Computed values

With rMS-RPBEl, we obtain for a neutral tungsten-on-platinum antisite defect (site 2 of 5) in Pt₁₄RhW (space group P4/mmm) (32-site supercell, all Δμ = 0 relative to the elemental phases) (remark: doubtful: it includes the strain energy of another functional's geometry) a formation energy of -0.29 eV.

With DFT-r2SCAN, we obtain for the (110) surface of ZnSnBi2 (space group I-42d) (4.6 Å film) a mean nearest-neighbour (NN) spacing of 2.759 Å, a film thickness t from the outermost nuclear positions of 3.140 Å and a separation of the closest pair of atoms of 2.689 Å.

Calculations on K2BaCd2Te4 (space group C2/m) with SevenNet-0 (machine-learned potential) yield a heat of formation of -1.02 eV atom⁻¹.

Calculations on ordered Mg₀.₈₇₅Zn₀.₁₂₅Se₀.₁₂₅Te₀.₈₇₅ (space group Pmm2) with DFT-r2SCAN yield a heat of formation of -1.03 eV atom⁻¹.

With HSE03, we obtain for Cl substituting for C in C (space group Fd-3m) (1 in 54) (remark: doubtful) a total spin moment ms of the cell of 0.500 Bohr magnetons and a maximum spin magnetic moment on a single atom of 0.060 Bohr magnetons.

Calculations on GaSi₃Sn₄Bi₄ (space group Cm) with DFT-HSE06 (remark: doubtful) yield an alloy formation enthalpy from the I4mm parent compounds GaSnBi and SiSnBi of -0.001 meV per atom.

With DFT-PBEsol, we obtain for a neutral cobalt-on-titanium antisite defect (site 2 of 3) in Co₇Nb₃Ti₃ (space group R3m) (52-site supercell, all Δμ = 0 relative to the elemental phases) a formation energy of 0.84 eV.

With DFT-HSE06, we obtain for an indium dopant on a zinc site (next to 12 Zn) in Zn₇Pd (space group Fm-3m) (1 out of 28) (remark: doubtful) a ΔE_sub of 0.80 eV.

In the lab, undoped TiS2 (CdI2 type, P-3m1) shows a band gap of 0.3 eV (single crystal). Calculations on a zirconium dopant on a titanium site in titanium(IV) sulfide (space group I4₁/amd) (1 out of 8) with HISS+SOC yield a calculated maximum gap around the Fermi energy of 0.649 eV and a calculated HOMO-LUMO energy gap ΔEHL of 0.649 eV.

With PBEsol+D3(BJ), we obtain for the (11-20) surface of KN3 (space group R-3m) (10.3 Å film) a calculated lowest direct bandgap of 3.906 eV.

Calculations on the (110) surface of NbRu2Al (space group P4/mmm) (6.5 Å film) with DFT-PBEsol yield a work function of 4.74 eV.

With DFT-HSE06, we obtain for Ga₄Cu₂YCa (space group Amm2) a calculated band gap of 0.00 eV.